DFT results

single Cr adatom at an A step (with a square microfacet) of Au(111) / r²SCAN+rVV10 (remark: this method missed its lab check on barriers) / activation energy for adatom hopping on the upper terrace 0.072 eV / barrier to adatom hopping along the ascending step edge, on the lower terrace side 0.436 eV / step-descent barrier by hopping, from the upper step edge 0.382 eV / Ehrlich–Schwöbel barrier via hopping (saddle-point energy at the step minus that on the terrace) 0.330 eV / energy barrier for an adatom at the upper step edge to descend by exchange with a step-edge atom 0.137 eV / ES barrier for descent by exchange, E$_{saddle}$(step) − E$_{saddle}$(terrace) 0.085 eV
monoclinic HfO$_{2}$ (P2$_{1}$/c), Sc$_\text{Hf}$–Cu$_\text{i}$ pair, M$_{tot}$ = 1 μ_B at q = +1, M$_{tot}$ = 0 μ_B at q = 0 / HSE06 hybrid DFT (remark: such values missed their lab check) / E(q = +1, R$_{eq}$ of q = 0) − E(q = +1, R$_{eq}$ of q = +1) 1.68 eV / S$_{HR}$ in charge state +1, from the geometry of charge state 0 65 / effective phonon energy ħΩ in charge state +1, along the +1/0 configuration coordinate 23 meV / E(q = 0, R$_{eq}$ of q = +1) − E(q = 0, R$_{eq}$ of q = 0) 1.40 eV / S$_{HR}$ in charge state 0, from the geometry of charge state +1 61 / effective phonon energy ħΩ in charge state 0, along the +1/0 configuration coordinate 19 meV
Nb$_{2}$N (P$\bar{3}$1m), Ir$_\text{N}$ center, energetically preferred site among the inequivalent ones / PBEsol on r²SCAN geometries (remark: not checked against measurements) / solution energy of Ir relative to bulk Ir and N$_{2}$ 7.05 eV
amorphous SiOₓ with x = 1.75 (modelled as Si40O70), reaction Si-Si + H2 → Si-H + H-Si of one molecule with one Si-Si bond, lowest found in a search over such bonds / rev-vdW-DF2 on r²SCAN+rVV10 geometries (remark: barely checked against measurements; the glass is a bond-switching model; probably about 0.2 eV too low, to judge by coupled cluster on molecules) / energy of the activated complex relative to the free gas and the bare glass 2.41 eV
β-Si$_{3}$N$_{4}$, C$_\text{N}$–H$_\text{i}$ pair, N site with Si coordination number 3 and average bond distance 1.74 Å, supercell moment 1 μB for charge -1, 0 μB for charge -2, metastable atomic arrangement for charge -2 / r2SCAN meta-GGA (remark: one charge is never the lowest (negative U); the pair isn't bound at some charges; from an extrapolated curve; such values missed their lab check) / E(q = -2, R$_{eq}$ of q = -1) − E(q = -2, R$_{eq}$ of q = -2) 1.40 eV / S$_{HR}$ in charge state -2, from the geometry of charge state -1 25
amorphous SiO$_{2}$ with 4.1 OH/nm², band of the O-H stretch of weakly hydrogen-bonded OH bonded to Si (one mode per cell) at the reacting site after the step O-H* + O-Ru(EtCp)* → (O)2Ru* + EtCpH (earlier: Ru(EtCp)(dmpd) binds at O-H and loses dmpd as Hdmpd; dmpd = 2,4-dimethylpentadienyl), 1.5 nm² surface cell / DFT (PBEsol) (remark: not checked against measurements; one small patch, and a learned potential made the glass; the product may have lower forms) / out-of-plane IR intensity per cell 64 km/mol
NbAl$_{3}$ (I4/mmm), Fe$_\text{Nb}$ center / RPBE on r²SCAN geometries (remark: not checked against measurements) / Fe impurity formation energy, referenced to bulk Fe and bulk Nb 1.35 eV
HfZrO4 (Cmmm), interstitial Au / DD-RSH-CAM (remark: a lower state may be missing; spin-orbit coupling matters here, and is left out; the carriers may be the host's own; less sure for a partly filled d or f shell; this method missed its lab check) / E(+3/+1) - E$_{VBM}$ 2.52 eV / E$_{CBM}$ - E(+3/+1) 4.00 eV / E(+1/-1) - E$_{VBM}$ 4.69 eV / E$_{CBM}$ - E(+1/-1) 1.84 eV
HfB$_{2}$ (P6/mmm), Ca diffusion by exchange with a vacancy, Hf-site substitutional–vacancy pair, vacancy also on the Hf site / r2SCAN meta-GGA / Bader charge of Ca in the lowest-energy configuration 1.18 e / local magnetic moment on Ca in the most stable configuration 0 μB / relaxation volume Ω$_{rel}$ of the lowest-energy state 1.6 Å³ / minimum Ca-B distance in the ground state 2.53 Å / minimum Ca-Hf distance in the ground state 3.14 Å
monoclinic ZrO$_{2}$, Mg$_\text{Zr}$–Y$_\text{Zr}$ pair, most stable configuration of each charge state / DD-r²SCAN (remark: the pair may not be bound; its two charges lie on unlike sites or axes; not checked against measurements) / E(-1/-3) - E$_{VBM}$ 1.92 eV / pressure coefficient of the energy separation from the VBM up to the (-1/-3) level 8 meV/GPa / pressure coefficient of E$_{C}$ − ε(-1/-3) -6 meV/GPa
InGaZnO$_{4}$ (P2/m), Hf$_\text{In}$–Vac$_\text{Ga}$ pair, with cation order, In site, 6×O, ⟨d⟩ = 2.19 Å, m = 0 μB (q = +2), 1 μB (q = +1), metastable structures for q = +2 and q = +1 / DD-r²SCAN (remark: the same atoms are lower as another defect; the spin is unsure; may be a broken-symmetry spin state; the carrier's state changes on the way, so the curve is extrapolated; the carrier changes its orbital on the way; from an extrapolated curve; such barriers missed their lab check, and real ones can be far lower) / electron capture barrier E$_{b}$ (classical, CCD, initial charge state q = +2) 0.40 eV
N dangling bond bonded to two Si, close to the interface of Si$_{3}$N$_{4}$ on polar GaN faces, amorphous Si$_{3}$N$_{4}$ on GaN(000$\bar{1}$) (N face), interface no. 2, 4.6 Å from the interface into the Si$_{3}$N$_{4}$ / TASK (remark: one site in one model; shallow levels aren't counted; the defect moves or rebonds away from this site) / charge state with minimum formation energy at the GaN VBM 1 e / stable charge state at the CBM of GaN -1 e
beta-Ga2O3 (C2/m), Be on Ga's site next to Cl on O's site, in its lowest form at each charge / DD-r²SCAN (remark: not checked against measurements) / Ω$_{rel}$ at q = 0 1.2 Å³ / rate of change of formation energy with (001) in-plane biaxial tensile strain at charge 0 77 meV/% / formation energy change per unit tensile strain under [100] uniaxial stress, defect charge 0 33 meV/%
GaN, Li$_\text{Ga}$–Mn$_\text{Ga}$ pair, charge -2, spin 2, about Cs symmetry, nucleus: Mn with 4 N at 1.85 to 2.04 Å, part of the defect and with the most spin / r²SCAN on HSE06 geometries / spin density integrated over the atom's Voronoi cell 3.750 electrons
Al(C$_{2}$H$_{5}$)$_{3}$ on Al/Ir-terminated IrAl(110) in the presence of preadsorbed chlorine (6.8 × 10¹⁴ atoms/cm²), supercell area of 1.02 nm² / rev-vdW-DF2 (remark: this method missed its lab check on clean surfaces; an adsorbed state may be short-lived; it may split as it lands; a bond is so stretched that an adsorbate may be little more than its pieces; it binds differently on the clean surface) / change in E$_{ads}$ with respect to the pristine surface (positive = less strongly bound) 0.74 eV
amorphous indium gallium oxide with an atomic In:Ga ratio of 1:5, Ga atom (bonded to 4 O; 3.39 Å from the defect) at an O vacancy holding one H (charge +1; as H on metal; the missing O was bonded to 1 In and 2 Ga; nearest metals Ga at 1.8 Å, In at 2.3 Å, Ga at 3.0 Å, Ga at 3.6 Å and Ga at 3.7 Å) / LAK on r²SCAN geometries (remark: such values missed their lab check; a learned potential made the glass; includes a lasting rearrangement of the glass) / ⁷¹Ga quadrupole coupling constant (C_Q) -18.2 MHz
non-crystalline In–Ga–Zn oxide with [In]:[Ga]:[Zn] = 5:1:3, In atom (with a share of the trapped electrons; neighbours O at 2.16, 2.18, 2.23 and 2.28 Å; nearest metal Ga at 2.86 Å; 2.08 Å from the defect) at an O vacancy holding one H (charge -1; as H on metal; the missing O was bonded to 2 In, 1 Ga and 1 Zn; nearest metals Ga at 1.8 Å, In at 2.1 Å, In at 2.2 Å, Zn at 2.2 Å and In at 3.5 Å) / r2SCAN meta-GGA (remark: a learned potential made the glass; it may ionize in a larger cell; metals trap two of the electrons, and in HSE06 such forms are almost never as stable as charge +1) / s-electron gain inside the atomic sphere vs. the same atom with no defect 0.13
Si$_{2}$N$_{2}$O (amorphous, surface groups per nm²: 1.7 NH$_{2}$, 3.4 OH, 3.4 NH), etch step (*NH)2(*O)SiF + HF(g) + NH3(g) → (*NH)2SiF2 + *OH + NH3(g) (HF breaking the Si-O back bond, with NH3 as the proton's relay), Si–F = 1.59 Å, Si–O = 1.64 Å and Si–N = 1.69/1.71 Å at the reacting Si before scission of its 1.64 Å bond, 1.18 nm² supercell / rev-vdW-DF2//r²SCAN+rVV10 (remark: not checked against measurements; its edge-sharing tetrahedra may be unusually reactive; one patch of a glass that a learned potential made; one site of one small amorphous model; the surface is metastable, as it has a lower form) / ΔE (separated reactants → separated products) -0.74 eV / reaction energy from separated reactants to adsorbed products -1.02 eV / E$_{des}$ of the gaseous product 0.28 eV
strontium-doped Hf$_{0.75}$Zr$_{0.25}$O$_{2}$ in the polar Pca2_1 phase, Sr on 6.25% of cation sites with compensating V_O on 3.12% of O sites, stress-free, one SQS (Hf$_{23}$Zr$_{7}$Sr$_{2}$O$_{62}$), homogeneous switching, polar layers become spacers and spacers become polar / r²SCAN+rVV10 (remark: this method missed its lab check; real films switch at far lower fields) / homogeneous-switching coercive field from the path's steepest slope, forward 7.7 MV/cm / intrinsic coercive field from max. dE/dP along the path, backward switching 3.0 MV/cm
near-interface Si dangling bond with three O back-bonds at SiO$_{2}$/Si(110), 4.3 Å into the amorphous SiO2 from interface 2, total charge 0, reaction: Si-H + HF → Si-F + H2 / r²SCAN+rVV10 (remark: one path at one site in one model; the reactants have a lower arrangement; not checked against measurements) / barrier for the forward reaction 1.24 eV / ΔE$_{rxn}$ -1.33 eV
aqueous conversion of [Ba(C10H12N2O8)(H2O)2]²⁻ (roughly dodecahedral, singlet, ligand bound by 2 amine N and 4 carboxyl O) to [Ba(C10H12N2O8)]²⁻ (pentagonal pyramidal, singlet, ligand bound by 2 amine N and 4 carboxyl O), balanced by liquid water; ligand, in any protonation state: ethylenediaminetetraacetate / PBE0-D3(BJ)/SMD//B3LYP-D4 with no outer waters (remark: not checked against measurements) / standard Gibbs free energy change at 25 °C 0.5 kJ mol⁻¹
4H-SiC, Ga$_\text{Si}$–Mg$_\text{Si}$ pair, 4H crystal, complex on hexagonal (h) and cubic (k) silicon sites, Q = 0, electron spin 3/2, roughly Cs geometry / DD-PBE0 on HSE06 geometries / net unpaired spin on all carbon atoms combined 2.73 electrons / net unpaired spin on all gallium atoms combined 0.01 electrons / net unpaired spin on all magnesium atoms combined 0.14 electrons / net unpaired spin on all silicon atoms combined 0.12 electrons
added Pt atom in a-SiN:H (H content 20 at.%), q = 0, mean over supercells / r²SCAN+rVV10 on r²SCAN geometries (remark: not checked against measurements; the glass is a bond-switching model) / ΔE‡ for 10 Å migration from the lowest-energy site 3.40 eV
AlN(0001) with 3/4 ML NH$_{2}$ and 1/4 ML NH$_{3}$ on the Al top layer, recoil ejection of Al(NH2) from the surface, recoil: 13.92 eV to whole Al(NH$_{2}$), direction: outward normal, Al-N bonds to surface: 3, depth of group's Al below highest atom: 2.42 Å, cell: 1.00 nm², temperature: 0 K, one trajectory / r²SCAN molecular dynamics (remark: may be off, as the trajectory didn't conserve energy well) / potential energy change at 6.83 fs 1.53 eV / potential energy change at 13.69 fs 4.23 eV / potential energy change at 22.43 fs 7.48 eV / potential energy change at 34.38 fs 10.45 eV / potential energy change at 50.88 fs 10.88 eV / potential energy change at 73.38 fs 10.67 eV
clean Ta(110), surface Ta atom (bonded to 10 Ta, and to Br of the adsorbate; level with the adsorbate-free surface's top heavy atom; one of 3 alike) beside reacted HBr (split into Br (on Ta) and H (on Ta)), areal coverage of 0.81 per square nanometer / r²SCAN on r²SCAN+rVV10 geometries (remark: other products may be lower) / net Bader charge of the tantalum atom in the ground state 0.08 e / Bader charge of Ta with the core hole (hole charge included) -0.61 e
amorphous indium zinc oxide with an atomic In:Zn ratio of 2:1, O atom (bonded to 4 In; 3.45 Å from the defect) at interstitial H (charge -1; as a hydroxyl; nearest metals Zn at 2.5 Å, In at 2.6 Å, In at 2.6 Å, Zn at 2.7 Å and In at 2.9 Å) / r2SCAN meta-GGA (remark: not checked against measurements; a learned potential made the glass; it may ionize in a larger cell; metals trap two of the electrons, and in HSE06 such forms are almost never as stable as charge +1; includes a lasting rearrangement of the glass; without the cell's charged background, about 0.2 eV higher per unit of positive charge; with the core hole its sign may differ) / initial-state O 1s core-level binding energy shift relative to the O average in the defect-free film 0.19 eV / initial-state O 1s core-level shift (CLS) from the same atom's binding energy in the pristine structure 0.46 eV
an extra W atom in amorphous HfAl2O5, charge 0, mean over cells' lowest sites / PBEsol on r²SCAN geometries (remark: not checked against measurements; a learned potential made the glass; the glass settled further in some cells) / solution energy referenced to bulk W 4.68 eV / insertion energy relative to an isolated W atom -4.47 eV
*CH$_{2}$ → *CH + *H on NiAl(100) (Al-terminated) / r²SCAN+rVV10//rev-vdW-DF2 (remark: the same calculation in rev-vdW-DF2 missed its lab check) / forward activation barrier from the adsorbed reactant 1.76 eV
W(110), with half a layer of O in threefold hollows (2×1), surface W atom (bonded to O and 10 W, and to O of the adsorbate; 1.1 Å below the adsorbate-free surface's top heavy atom; one of 4 alike) beside reacted RuO4 (split into O2Ru (on W) and 2 × O (on W)), coverage 0.88 per nm² / RPBE ΔSCF on r²SCAN+rVV10 geometries (remark: its lab check passed, but had no case like this; other products may be lower) / W 4f7/2 core-level binding energy (CLBE, Fermi-level reference, aligned to one measured peak) 31.73 eV / ΔBE(W 4f7/2) vs. the substrate peak 0.34 eV
(2×2) fcc-hollow O adlayer (0.25 ML) on Ir(111) with a further 7.9 F per nm² adsorbed, removal of one surface atom as IrF(g), 1.02 nm² supercell / r²SCAN+rVV10 (remark: not checked against measurements; a rebuilt layer, which a real surface needn't reach; an upper bound) / minimum removal energy over the sites sampled, any ligands coming from the surface 7.39 eV
theta-Al2O3 (C2/m), Hf on Al's site next to Hf on Al's site, in its lowest form at each charge / r2SCAN meta-GGA (remark: the supercell may bias an open shell's anisotropy; not checked against measurements) / dΔE_f/dε for (001) in-plane biaxial strain (positive in tension), q = +1, ε$_{F}$ = 0 at the VBM -372 meV/% / dE^f/dε under [100] uniaxial tension, charge state +1, E$_{F}$ = E$_{V}$ -96 meV/%
RuSi (Pm$\bar{3}$m), Rh$_\text{Si}$ center, chemical-potential range limited by precipitation of the pure elements or by vacancies forming spontaneously, without other compounds as competing phases / RPBE on r²SCAN geometries (remark: not checked against measurements) / defect formation energy of dissolved Rh, Ru-rich chemical potentials, bulk Rh reference 1.49 eV / defect formation energy of dissolved Rh, Si-rich chemical potentials, bulk Rh reference 1.96 eV